First-principles data

Ti3V2B6 (space group Cmmm, no. 65) by r²SCAN → ΔH_f -1.0 eV/atom
Nb12Sn3Bi (space group Pmmm, no. 47) by r²SCAN → ΔH_f -0.2 eV/atom
BaMg3Pd (space group Pm-3m, no. 221) by r²SCAN → ΔH_f -0.3 eV/atom
FrNa2TaSe4 (space group I-42m) by r2SCAN+rVV10 → ΔH_f -1.2 eV/atom
Sr3La4O9 (space group Cc) by r²SCAN → ΔH_f -3.4 eV/atom
NaCr(SO4)2 (space group P-3) by r2SCAN+U → ΔH_f -1.9 eV/atom
KTlCuCl3 (space group Cmcm, no. 63) by r2SCAN+rVV10 → ΔH_f -1.4 eV/atom
Pa3TeBr7 (space group P3m1, no. 156) by r2SCAN+rVV10 → ΔH_f -1.5 eV/atom
Na2Lu2B2TeO10 (space group P21/c) by r²SCAN → ΔH_f -2.6 eV/atom
Lu3Cu3Ga8 (space group Immm, no. 71) by r²SCAN → ΔH_f -0.5 eV/atom
Na3Sm2YS6 (space group C2/m, no. 12) by r²SCAN → ΔH_f -2.1 eV/atom
Rh3Al5 (space group Cmmm, no. 65) by r²SCAN → ΔH_f -0.8 eV/atom